formula & symmetry & method & remark & result \\
\hline
Co$_{2}$NiPtCu$_{6}$ & Pm, #6 & PET-OMat-S (machine-learned potential) & - & G$_{Hill}$ 65.05 GPa; E$_{VRH}$ 172.8 GPa; highest Gamma-point phonon wavenumber of the calculated cell 272.7 cm-1; ΔE$_{mix}$ vs. R3m CoNiCu$_{3}$ and R3m CoPtCu$_{3}$ -19.34 meV/atom; ν$_{H}$ 0.328; v$_{L}$ (polycrystal) 4.931 km/s \\
CaCuPtGe$_{2}$ & I$\bar{4}$m2, #119 & PET-OMAD-S (machine-learned potential) & - & G$_{Hill}$ 28.09 GPa; E$_{VRH}$ 76.67 GPa; elastic stiffness constant C$_{11}$ 142.3 GPa; elastic stiffness constant C$_{12}$ 42.05 GPa; elastic stiffness constant C$_{13}$ 86.13 GPa; elastic stiffness constant C$_{33}$ 160.6 GPa \\
Hf$_{2}$GaN & P6$_{3}$/mmc, #194 & PET-MAD-S 1.6 (machine-learned potential) & - & G$_{Hill}$ 109.9 GPa; E$_{VRH}$ 265.7 GPa; elastic stiffness constant C$_{11}$ 285.4 GPa; elastic stiffness constant C$_{12}$ 75.19 GPa; elastic stiffness constant C$_{13}$ 90.95 GPa; elastic stiffness constant C$_{33}$ 286.6 GPa \\
Ti5Pd & P2/m & EAM (force field) & - & G$_{Hill}$ 29.71 GPa; E$_{VRH}$ 82.63 GPa; ν$_{H}$ 0.391; v$_{L}$ (polycrystal) 5.506 km/s; v$_{t}$ (polycrystal) 2.332 km/s; elastic Debye temperature θ$_{D}$ 302.3 K \\
Pd$_{5}$AgZn$_{4}$ & P4/mmm, #123 & MACE-MPA-0 (machine-learned potential) & - & G$_{Hill}$ 36.49 GPa; E$_{VRH}$ 99.75 GPa; elastic stiffness constant C$_{11}$ 170.3 GPa; elastic stiffness constant C$_{12}$ 88.13 GPa; elastic stiffness constant C$_{13}$ 119.8 GPa; elastic stiffness constant C$_{33}$ 130.6 GPa \\
Pd4Au2Cu5 & C2/m & PET-OMat-S (machine-learned potential) & - & G$_{Hill}$ 41.21 GPa; E$_{VRH}$ 113.2 GPa; ν$_{H}$ 0.373; v$_{L}$ (polycrystal) 4.115 km/s; v$_{t}$ (polycrystal) 1.852 km/s; elastic Debye temperature θ$_{D}$ 256.2 K \\
Hg2Mg2Zn2SSe5 & Cm & PET-OMAD-S (machine-learned potential) & - & G$_{Hill}$ 17.02 GPa; E$_{VRH}$ 46.15 GPa; highest Gamma-point phonon wavenumber of the calculated cell 332.2 cm-1; ΔE$_{mix}$ vs. Cm Hg$_{2}$Zn$_{4}$SSe$_{5}$ and Cm Hg$_{2}$Mg$_{4}$SSe$_{5}$ 5.660 meV/atom; ν$_{H}$ 0.356; v$_{L}$ (polycrystal) 3.698 km/s \\
La$_{4}$Co$_{3}$NiO$_{10}$ & P$\bar{1}$, #2 & MACE-MPA-0 (machine-learned potential) & - & G$_{Hill}$ 35.14 GPa; E$_{VRH}$ 95.03 GPa; highest Gamma-point phonon wavenumber of the calculated cell 538.1 cm-1; ΔE$_{mix}$ vs. C2/c La$_{2}$Ni$_{2}$O$_{5}$ and C2/c La$_{2}$Co$_{2}$O$_{5}$ -3.735 meV/atom; ν$_{H}$ 0.352; v$_{L}$ (polycrystal) 4.872 km/s \\
CsKO & C2/m, #12 & MACE-MPA-0 (machine-learned potential) & - & G$_{Hill}$ 3.33 GPa; E$_{VRH}$ 8.88 GPa; ν$_{H}$ 0.331; v$_{L}$ (polycrystal) 2.160 km/s; v$_{t}$ (polycrystal) 1.086 km/s; elastic Debye temperature θ$_{D}$ 109.0 K \\
SrMnIrP$_{2}$ & I$\bar{4}$m2, #119 & MACE-MPA-0 (machine-learned potential) & - & G$_{Hill}$ 35.16 GPa; E$_{VRH}$ 90.33 GPa; elastic stiffness constant C$_{11}$ 167.7 GPa; elastic stiffness constant C$_{12}$ 34.52 GPa; elastic stiffness constant C$_{13}$ 52.31 GPa; elastic stiffness constant C$_{33}$ 67.59 GPa \\
BaVF$_{6}$ & R$\bar{3}$m, #166 & MACE-MPA-0+D3(BJ) (machine-learned potential) & doubtful: the cell is unstable against strain in DFT & G$_{Hill}$ 22.23 GPa; E$_{VRH}$ 58.28 GPa; elastic stiffness constant C$_{11}$ 91.02 GPa; elastic stiffness constant C$_{12}$ 45.79 GPa; elastic stiffness constant C$_{13}$ 24.75 GPa; elastic stiffness constant C$_{33}$ 92.01 GPa \\
Au$_{4}$Cu$_{2}$Li$_{3}$ & C2/m, #12 & PET-OMAD-S (machine-learned potential) & - & G$_{Hill}$ 33.98 GPa; E$_{VRH}$ 91.33 GPa; highest Gamma-point phonon wavenumber of the calculated cell 411.6 cm-1; ν$_{H}$ 0.344; v$_{L}$ (polycrystal) 3.447 km/s; v$_{t}$ (polycrystal) 1.682 km/s \\